| compound | space group | case | theory | remark | result |
|---|---|---|---|---|---|
| N-decorated V_O near the interface between amorphous HfO$_2$ and monolayer MoS$_2$ | - | a-HfO$_2$ side of interface 1, d = 1.1 Å | HISS | one site in one model; a metastable level in HSE06; the defect moves or rebonds away from this site; the same calculation in HSE06 missed its lab check | transition level above valence band of monolayer MoS2 (+3/+2) 0.93 eV |
| a C dangling bond (backed by three Si) with added Cl near the interface of Al2O3 on 4H-SiC(0001) | - | 1.1 Å into the 4H-SiC from interface 2, the C face, (000-1), of 4H-SiC against Al2O3 | TASK | one site in one model; shallow levels aren't counted; a lower structure may be missing; the passivant doesn't stay bonded at the defect; the defect moves or rebonds away from this site; its depth differs with its charge | stable charge with the Fermi level at the VBM of 4H-SiC -1 e; stable charge with the Fermi level at the CBM of 4H-SiC -2 e |
| wurtzite ZnO with Ca on 50% of the cation sites | - | stress-free, one quasi-random Zn24Ca24O48 cell, single domain | r²SCAN+rVV10 | this method missed its lab check; uncertain, as one strain is very soft | piezoelectric constant d33 55.5 pm/V; piezoelectric constant d31 -19.2 pm/V; piezoelectric constant d15 -4.5 pm/V |
| wurtzite GaN | P63mc | Co on Ga's site, charge +1, spin 5/2, about C3v symmetry, nucleus: Ga with 4 N at 1.94 to 1.96 Å, 5.2 Å from the atom with the most spin | HSE06 | the isotropic part lacks core polarization | isotropic ⁶⁹Ga hyperfine coupling a -1.60 MHz; axial ⁶⁹Ga hyperfine coupling b (A∥ = a + 2b) 0.01 MHz |
| tungsten at the coincidence-lattice interface between Ir(111) and the N-terminated (000$\bar{1}$) face of wurtzite-structure AlN | - | on the most strongly compressed Ir site, 0.77 nm²/solute, 4:3 matched surface cells, rotated 30°, AlN strained by 1%/1% | r2SCAN | not checked against measurements; an idealized interface, with no sites tried inside the AlN | segregation energy from a substitutional site in bulk Ir (negative if bound) -0.13 eV |
| 4H-SiC | P63mc | As on Si's site next to Cl on C's site, in its lowest form at each charge | HSE06 | not checked against measurements | relaxation volume (charge 0) 16.7 Å³; slope of the formation energy with tensile biaxial strain in the (001) plane (charge 0) -422 meV/%; slope of the formation energy with tensile strain under uniaxial stress along [100] (charge 0, minimum over orientations) -184 meV/%; slope of the formation energy with tensile strain under uniaxial stress along [100] (charge 0, maximum over orientations) -134 meV/% |
| reaction H2O2* → 2 OH* on Ir(111) precovered with 2.5 Me-amd per nm² | - | 1.61 nm² cell, Me-amd: N,N'-dimethylacetamidinate | r²SCAN+rVV10//rev-vdW-DF2 | the same calculation in rev-vdW-DF2 missed its lab check on clean surfaces' barriers; it binds differently on the clean surface; the clean surface's cell may differ in width | energy of the transition state less that on the clean surface, both relative to the gas -0.07 eV |
| NiAl | Pm$\bar{3}$m | random substitution of aluminum by antimony, defect-to-lattice-site ratio 2.8:100, corresponding to 6% of the aluminum positions | r²SCAN on PBEsol geometries | - | rough share of the projected density of states at the Fermi level (on Ni) 90 %; rough share of the projected density of states at the Fermi level (on Al) 8 %; rough share of the projected density of states at the Fermi level (on Sb) 1 % |
| gas-phase abstraction reaction between Sb(N(CH$_3$)$_2$)3 and NH$_2$ producing Sb(CH$_3$NCH$_2$)(N(CH$_3$)$_2$)2 plus NH$_3$ | - | - | transition-state theory with Eckart tunneling on ωB97M-V//ωB97X-D3(BJ) | - | log10 of the reaction probability per collision (100 °C, high-pressure limit) -5.8; log10 of the reaction probability per collision (200 °C, high-pressure limit) -5.4; log10 of the reaction probability per collision (300 °C, high-pressure limit) -5.2; log10 of the reaction probability per collision (400 °C, high-pressure limit) -5.0 |
| wurtzite AlN | P6$_3$mc | lithium–gallium complex (Li$_\text{Al}$–Ga$_\text{Al}$), charge 0, spin 1, about Cs symmetry, nucleus: Ga with 4 N at 1.92 to 1.95 Å, part of the defect, 3.17 Å from the atom with the most spin | r²SCAN on HSE06 geometries | - | quadrupole coupling eQVzz/h of ⁶⁹Ga 12.2 MHz; net spin on the atom (in its Voronoi cell) -0.005 electrons |
| Hf on Si's site near the interface of orthorhombic Hf0.5Zr0.5O2(100) on amorphous SiO2 | - | 1.2 Å into the amorphous SiO2 from interface 2, at a site bonded to 4 O | HSE06 | one site in one model; a metastable level; its rebonding leaves an atom further out short of a bond; this method missed its lab check; includes rebonding | vertical level above valence band of orthorhombic Hf0.5Zr0.5O2 (charge +1 to 0) 2.76 eV; relaxation energy after the vertical transition (charge +1 to 0) 1.93 eV; mass-weighted displacement ΔQ between the charge states (+1/0) 8.4 amu^½ Å |
| gas-phase ligand-exchange reaction SiHBr$_3$ + SiH$_4$ → SiH$_2$Br$_2$ + SiH$_3$Br | - | - | CCSD(T)//ωB97X-D3(BJ) | not checked against measurements | reaction enthalpy at 298 K 2.0 kJ/mol |
| gaseous PtCp2 | - | name: bis(cyclopentadienyl)platinum | ωB97M-V without VV10//ωB97X-D3(BJ) | not checked against measurements | mean static electronic polarizability 22.4 Å³ |
| CH$_3$CH$_2$I* → C$_2$H$_5$* + I* on acac-precovered Rh(111) (1.9 acac/nm²) | - | 1.57 nm² cell, acac: acetylacetonate | rev-vdW-DF2 | this method missed its lab check on clean surfaces' barriers | activation barrier from the adsorbed reactant 0.40 eV; reverse activation barrier from the separately adsorbed products 1.84 eV |
| NbAs | I4$_1$md | self-supporting film (orientation (100), thickness 0.69 nm), slab of 4 atomic layers, ordered O adlayer (2.4 atoms/nm²) on the top surface | r2SCAN | - | height of O above the film's highest atom 0.75 Å; shortest distance from adsorbed O to Nb 2.07 Å |
| N replacing O, plus added F, near the interface of an amorphous Al$_2$O$_3$ layer on amorphous InGaZnO$_4$ | - | a-InGaZnO$_4$ side of interface 1, d = 2.5 Å | HSE06 | one site in one model | net spin moment (charge state +2) 0.00 μB |
| Al,Cl-codoped polar orthorhombic Hf$_{0.5}$Zr$_{0.5}$O$_2$ (Pca2₁) with Al on 6.25% of cation sites and Cl on 3.12% of anion sites | - | zero external stress, random alloy modelled by one Hf$_{15}$Zr$_{15}$Al$_2$O$_{62}$Cl$_2$ SQS | r2SCAN | not checked against measurements | theoretical band gap (counting any defect levels) 4.5 eV |
| initially clean Ag(100) after adsorption of 3.0 F atoms per nm² | - | surface unit cell of 1.33 nm² | r²SCAN+rVV10 | - | number of broken back bonds in the cell 0 |
| SiGe (F-43m) with O on 1.56% of the Ge sites (3.7×10²⁰ cm⁻³) | - | ordered alloy, periodic array of neutral dopants, at the undoped r2SCAN lattice, site symmetry mm2, no spin-orbit coupling | r2SCAN | not checked against measurements | shift on doping of the lowest level into which the conduction band edge splits -0.029 eV; spectral weight of the lowest level into which the conduction band edge splits 85 %; shift on doping of the second-lowest level into which the conduction band edge splits 0.103 eV; spectral weight of the second-lowest level into which the conduction band edge splits 7 % |
| zinc-blende GaP | F-43m | Cd on Ga's site next to Mg on Ga's site, in its lowest form at each charge | HSE06 | not checked against measurements | lowest principal value of the elastic dipole (positive if it expands the crystal) (charge -1, Fermi level at the valence band top) 3.2 eV; middle principal value of the elastic dipole (positive if it expands the crystal) (charge -1, Fermi level at the valence band top) 11.3 eV; highest principal value of the elastic dipole (positive if it expands the crystal) (charge -1, Fermi level at the valence band top) 11.8 eV |
| a-InGaZnO$_4$ (cooling rate 3 K/ps) | - | O atom (bonded to 3 In and 1 Zn; 3.13 Å from the defect) at an O vacancy (charge +2; the missing O was bonded to 1 In, 1 Ga and 1 Zn; nearest metals In at 2.1 Å, Ga at 2.4 Å, Zn at 2.7 Å, Ga at 3.6 Å and Ga at 3.7 Å) | r2SCAN | such values missed their lab check; a learned potential made the glass; includes a lasting rearrangement of the glass; the sign means little, as η is near 1 | quadrupole coupling C_Q of ¹⁷O -3.09 MHz; field-gradient asymmetry η 0.91 |
| β-phase ZrF$_4$($\bar{1}$11) | - | ligand transfer F* + HCOOH → HCOO* + HF, which hands HCOO to a top Zr atom (originally bonded to 6 F), surface unit cell of 1.80 nm² | r²SCAN+rVV10 | the product has a lower form | length of the new O-Zr bond in the product 1.92 Å |
| dissociation of adsorbed H$_2$ into 2 adsorbed H on Al-terminated Al$_3$Ta(110) precovered with Al at 17.2 atoms/nm² | - | 1.4 nm² surface supercell | r²SCAN+rVV10//rev-vdW-DF2 | the same calculation in rev-vdW-DF2 missed its lab check on clean surfaces' barriers; a stray imaginary mode, so a lower structure may lie near | activation barrier from the adsorbed reactant 1.18 eV |
| amorphous In-Ga-O with In:Ga = 1:1 | - | O atom (neighbours Ga at 1.87 Å (which has 4 O), In at 2.00 Å (4 O), In at 2.25 Å (5 O); 2.16 Å from the defect) at an O vacancy (charge +2; the missing O was bonded to 3 In and 1 Ga; nearest metals In at 2.3 Å, Ga at 2.4 Å, In at 2.6 Å, In at 2.8 Å and In at 3.8 Å), broadening of 1 eV, energy axis shifted so the ZnO peak matches experiment | LAK with a full core hole on r²SCAN geometries | not checked against measurements; a learned potential made the glass | peak cross-section of the O K-edge absorption (1st of 5 peaks) 0.34 Mb; peak cross-section of the O K-edge absorption (2nd of 5 peaks) 0.85 Mb; peak cross-section of the O K-edge absorption (3rd of 5 peaks) 0.91 Mb; peak cross-section of the O K-edge absorption (4th of 5 peaks) 0.65 Mb; peak cross-section of the O K-edge absorption (5th of 5 peaks) 0.36 Mb |
| amorphous In-Ga-O with In:Ga = 1:5 | - | O atom (bonded to 3 Ga; 2.81 Å from the defect) at an O vacancy holding two H (charge +2; as one H on metal and a hydroxyl; the missing O was bonded to 3 Ga; nearest metals Ga at 1.9 Å, Ga at 1.9 Å, Ga at 3.1 Å, Ga at 3.8 Å and Ga at 3.9 Å) | LAK on r²SCAN geometries | such values missed their lab check; a learned potential made the glass | quadrupole coupling C_Q of ¹⁷O 5.79 MHz |
| H-terminated Si(100)-(2×1) (one H per dimer atom) | - | surface Si atom (bonded to 3 Si, and to Cu of the adsorbate; 0.1 Å below the adsorbate-free surface's top heavy atom) beside the adsorbed product of the step Si-H* + Cu(acac)2 → Si-Cu(acac)* + Hacac, θ = 0.85 nm⁻² | r²SCAN+rVV10 | the product may have lower forms | shortest bond length Si-Si 2.32 Å; longest bond length Si-Si 2.42 Å; bond length Si-Cu (to the adsorbate) 2.20 Å |
| reaction Ru(dmbd)(CO)3* + O* → Ru(CH3C(CH2)C(CH2)CH2)(CO)3* + OH* on Ru(10-15) precovered with 5.9 O per nm² | - | 1.69 nm² cell, dmbd: 2,3-dimethylbutadiene | harmonic transition-state theory on r²SCAN+rVV10//rev-vdW-DF2 | the same calculation in rev-vdW-DF2 missed its lab check on clean surfaces' barriers; the search may have missed a lower arrangement of the layer; may be too fast, as any rise to the separated fragments isn't counted | log10 of the forward rate constant in s⁻¹ (200 °C, per site at unit coverages) -2.7; log10 of the forward rate constant in s⁻¹ (300 °C, per site at unit coverages) 0.0; log10 of the forward rate constant in s⁻¹ (400 °C, per site at unit coverages) 1.9 |
| ordered Hf$_{0.5}$Zr$_{0.5}$O$_2$ | Pc | tungsten–aluminum complex (W$_\text{Hf}$–Al$_\text{Zr}$), alloy with ordered site occupancies, energetically preferred defect structure taken separately for each charge | HSE06 | the supercell may bias an open shell's anisotropy; not checked against measurements | slope of the formation energy with tensile biaxial strain in the (001) plane (charge 0) 181 meV/%; slope of the formation energy with tensile strain under uniaxial stress along [100] (charge 0) 40 meV/% |
| amorphous multicomponent oxide with In, Ga and Zn cations in a mole ratio of 2:3:1 | - | O atom (bonded to 1 In and 2 Ga at 1.85 to 2.11 Å), quenched structure 5, no defects | HSE06 on r²SCAN geometries | such values missed their lab check; a learned potential made the glass | quadrupole coupling C_Q of ¹⁷O -2.82 MHz |
| amorphous In-Ga-Zn oxide (In:Ga:Zn = 1:3:2) | - | In atom (bonded to 6 O; 3.65 Å from the defect) at an O vacancy (charge 0; the missing O was bonded to 2 Ga and 1 Zn; nearest metals Ga at 1.5 Å, Ga at 1.5 Å, Zn at 2.0 Å, Ga at 2.9 Å and Zn at 3.5 Å) | r2SCAN | such values missed their lab check, which had only other elements; a learned potential made the glass | quadrupole coupling C_Q of ¹¹⁵In 115 MHz; field-gradient asymmetry η 0.76 |
| gas-phase dissociative electron attachment e⁻ + SnCl2(PMe3) → SnCl2⁻ + PMe3 | - | - | CCSD(T)//ωB97X-D3(BJ) | not checked against measurements | thermochemical threshold energy at 0 K -0.50 eV |
| bare anatase TiO$_2$(001) surface | - | etch step *TiCl2 + HCl(g) → *TiCl2-Cl + H (on 1 O) (HCl splitting its H-Cl bond; once the site has reacted with 2 HCl), surface unit cell of 1.28 nm² | r²SCAN+rVV10 | the reference surface relaxed to a lower form; the surface is metastable, as it has a lower form | Bader charge of the reacting Ti atom at the transition state 2.24 e; Bader charge of the reacting O atom at the transition state -1.15 e; Bader charge of the reacting Cl atom at the transition state -0.48 e; Bader charge of the reacting H atom at the transition state 0.46 e |